Simulation summary

formula, space group, method, result
ordered In0.5Al0.5As, "R3m, No. 160", HSE06 with spin-orbit coupling, HSE06 spin-splitting energy ΔE at the CBM 0.000 meV; E_g (HSE06+SOC) 1.14 eV; VB-edge spin splitting Δ_v from HSE06 0.000 meV; spin-orbit split-off energy Δ_SO (HSE06) 0.363 eV; CBM Rashba splitting coefficient calculated with HSE06 0.02 eV Å; Rashba parameter at the valence band maximum (HSE06) 0.01 eV Å
Tl4SnTe3, "I4/mcm, No. 140", HSE06 with spin-orbit coupling, HSE06 spin-splitting energy ΔE at the CBM 0.000 meV; E_g (HSE06+SOC) 0.09 eV; VB-edge spin splitting Δ_v from HSE06 0.000 meV; CBM Rashba splitting coefficient calculated with HSE06 0.00 eV Å; Rashba parameter at the valence band maximum (HSE06) 0.00 eV Å; direct–fundamental bandgap difference ΔE_g in HSE06 with SOC 0.00 eV
BaRhIrP2, P3121, HSE06 with spin-orbit coupling, HSE06 spin-splitting energy ΔE at the CBM 86 meV; E_g (HSE06+SOC) 0.23 eV; VB-edge spin splitting Δ_v from HSE06 45 meV; direct–fundamental bandgap difference ΔE_g in HSE06 with SOC 0.11 eV; valley splitting energy at the top of the valence band with the HSE06 hybrid functional 45 meV
WSeBr4, "Cm, No. 8", HSE06 with spin-orbit coupling, HSE06 spin-splitting energy ΔE at the CBM 21 meV; E_g (HSE06+SOC) 1.20 eV; VB-edge spin splitting Δ_v from HSE06 18 meV; direct–fundamental bandgap difference ΔE_g in HSE06 with SOC 0.12 eV; valley splitting energy at the top of the valence band with the HSE06 hybrid functional 18 meV
K4Zn4BiP3, Pmm2, HSE06 with spin-orbit coupling, HSE06 spin-splitting energy ΔE at the CBM 0.000 meV; CBM Rashba splitting coefficient calculated with HSE06 0.29 eV Å; fraction of the CBM spin texture along a single axis (HSE06) 99 %; overall weight of one spin axis in the CB-edge spin texture with the HSE06 hybrid functional 99 %
LiMoN2H3, "P-6m2, No. 187", HSE06 with spin-orbit coupling, HSE06 spin-splitting energy ΔE at the CBM 17 meV; E_g (HSE06+SOC) 2.28 eV; VB-edge spin splitting Δ_v from HSE06 177 meV; direct–fundamental bandgap difference ΔE_g in HSE06 with SOC 0.00 eV; valley splitting energy at the top of the valence band with the HSE06 hybrid functional 177 meV
AuSbTe, "Pc, No. 7", HSE06 with spin-orbit coupling, HSE06 spin-splitting energy ΔE at the CBM 40 meV; E_g (HSE06+SOC) 0.53 eV; VB-edge spin splitting Δ_v from HSE06 188 meV; direct–fundamental bandgap difference ΔE_g in HSE06 with SOC 0.29 eV; valley splitting energy at the top of the valence band with the HSE06 hybrid functional 188 meV